Simulation summary

Q: What does r2SCAN+rVV10 give for a WRuO4(010) slab (Cmmm) (10.3 Å thick layer) (remark: doubtful: it includes the strain energy of another functional's geometry)?
A: The surface energy is 1.36 J/m².

Task: estimate the optB88-vdW result for a V2ZnN(11-20) slab (R-3m) (4.3 Å thick layer) (remark: doubtful: it includes the strain energy of another functional's geometry).
Answer: surface energy 2.59 J/m²

Task: estimate the r2SCAN meta-GGA result for a Nb2W6Mo3(100) slab (C2/m) (14.2 Å thick layer).
Answer: surface energy 3.65 J/m²

Task: estimate the DFT-LDA result for the (100) surface of Cd2HgSSe2 (I-4m2) (4.3 Å film) (remark: doubtful: it includes the strain energy of another functional's geometry).
Answer: surface energy 0.34 J/m²